First-principles data

ordered InTe0.5S0.5 (Fmmm) | PET-MAD-S 1.6 (machine-learned potential) (remark: without LO-TO splitting) | top zone-centre optical mode: 309 cm-1
Sn2GeSeTe2 (P3m1) | PET-OMat-S (machine-learned potential) (remark: without LO-TO splitting) | top zone-centre optical mode: 157 cm-1
half-Heusler SnAuSc, +1.5% [001] uniaxial strain | r²SCAN (remark: without LO-TO splitting) | top zone-centre optical mode: 207 cm-1
ordered Si0.375Ge0.625 (P-43m), +0.5% equibiaxial strain in (001) | LDA (remark: without LO-TO splitting) | top zone-centre optical mode: 407 cm-1